Computed values

A surface Si atom (bonded to Cl and 2 Si, and to F of the adsorbate; 1.9 Å below the adsorbate-free surface's top heavy atom; one of 2 alike) beside reacted SF4 (split into F2S (with no bond to the surface) and 2 × F (on Si)) on Si(100)-(2×1):Cl with Cl–Si–Si–Cl dimers (coverage 0.85 per nm²) was studied in PBEsol ΔSCF on r2SCAN+rVV10 geometries (remark: its lab check passed, but had no case like this; other products may be lower), where its BE(Si 2p3/2) relative to E_vac of the surface prior to adsorption (single-line experimental calibration) equals 106.80 eV and its E_B(Si 2p3/2) − E_B(substrate Si 2p3/2) equals 1.79 eV.
Within r2SCAN ΔSCF on r2SCAN+rVV10 geometries, a surface Si atom (bonded to 3 Ti, and to O of the adsorbate; 0.1 Å above the adsorbate-free surface's top heavy atom) beside reacted SO2 (split into 2 × O (on Si and Ti) and S (on Si and Ti)) on clean (001) face of TiSi2 in the C54 structure (coverage 0.64 per nm²) (remark: its lab check passed, but had no case like this; the thin slab distorts; the surface is metastable, as it has a lower form; other products may be lower) is found to have a Si 2p3/2 core-level binding energy relative to E_F (calibrated against one experimental peak) of 100.00 eV, an E_B(Si 2p3/2) − E_B(substrate Si 2p3/2) of 1.03 eV, a Si 2p3/2 CLS in the initial-state approximation, relative to the substrate peak of 0.95 eV and a final-state contribution to the Si 2p3/2 core-level shift relative to the substrate peak of 0.08 eV.
A surface Si atom (bonded to 3 N, and to As of the adsorbate; 0.3 Å below the adsorbate-free surface's top heavy atom) beside intact adsorbed AsH3 on bare β-Si3N4(0001) (coverage 0.67 per nm²) was studied in r2SCAN ΔSCF on r2SCAN+rVV10 geometries (remark: its lab check passed, but had no case like this; the surface is metastable, as it has a lower form; at best metastable, as a reacted form is lower), where its BE(Si 2p3/2) relative to E_vac of the surface prior to adsorption (single-line experimental calibration) equals 106.77 eV, its E_B(Si 2p3/2) − E_B(substrate Si 2p3/2) equals -0.03 eV, its Si 2p3/2 CLS in the initial-state approximation, relative to the substrate peak equals 0.11 eV and its final-state contribution to the Si 2p3/2 core-level shift relative to the substrate peak equals -0.14 eV.
Within PBEsol ΔSCF on r2SCAN+rVV10 geometries, a surface Si atom (bonded to Cl and Si, and to 2 O of the adsorbate; 1.6 Å below the adsorbate-free surface's top heavy atom) beside reacted RuO4 (split into O2Ru (on Ge and Si), O (on Ge and Si) and O (on Si)) on Si0.5Ge0.5(100)-2×1 with 1 ML of Cl (one on every dimer atom) (coverage 0.82 per nm²) (remark: its lab check passed, but had no case like this; one random arrangement of the alloy; other products may be lower) is found to have a BE(Si 2p3/2) relative to E_vac of the surface prior to adsorption (single-line experimental calibration) of 107.07 eV and an E_B(Si 2p3/2) − E_B(substrate Si 2p3/2) of 1.70 eV.